First-principles data

We ran r²SCAN on ErNiRu (Imma) and found that its ξ$_{clean}$ (r²SCAN) is 546 nm, its λ$_{L}$ (clean limit, r2SCAN) is 57 nm, its λ$_{ep}$⟨(ħω)²⟩ with the r²SCAN functional is 144 meV² and its logarithmic average phonon frequency ω$_{log}$ in r2SCAN is 15.3 meV.
When Ti4AlN2 (Cmcm) is calculated with r²SCAN, the ξ$_{clean}$ (r²SCAN) is 1858 nm, the λ$_{L}$ (clean limit, r2SCAN) is 74 nm, the λ$_{ep}$⟨(ħω)²⟩ with the r²SCAN functional is 528 meV² and the Allen–Dynes logarithmic average frequency is 31.6 meV.
We ran r²SCAN on BaYCd$_{4}$ (P6/mmm, #191) and found that its ξ$_{clean}$ (r²SCAN) is 612 nm, its λ$_{L}$ (clean limit, r2SCAN) is 75 nm, its product λ⟨ω²⟩ of EPC constant and mean square phonon frequency is 49.9 meV² and its logarithmic average phonon frequency ω$_{log}$ in r2SCAN is 7.9 meV.
We ran r²SCAN on Zr3Al (Pm-3m) and found that its ξ$_{clean}$ (r²SCAN) is 582 nm, its λ$_{L}$ (clean limit, r2SCAN) is 63 nm, its product λ⟨ω²⟩ of EPC constant and mean square phonon frequency is 146.2 meV² and its logarithmic average phonon frequency ω$_{log}$ in r2SCAN is 16.6 meV.
We ran r²SCAN on ErTl (Cmcm) and found that its ξ$_{clean}$ (r²SCAN) is 1748 nm, its λ$_{L}$ (clean limit, r2SCAN) is 63 nm, its λ$_{ep}$⟨(ħω)²⟩ with the r²SCAN functional is 40 meV² and its logarithmic average phonon frequency ω$_{log}$ in r2SCAN is 8.1 meV.
We ran r²SCAN on YAuZn$_{11}$ (C2/m, #12) and found that its ξ$_{clean}$ (r²SCAN) is 2164 nm, its λ$_{L}$ (clean limit, r2SCAN) is 42 nm, its product λ⟨ω²⟩ of EPC constant and mean square phonon frequency is 80.1 meV² and its logarithmic average phonon frequency ω$_{log}$ in r2SCAN is 10.3 meV.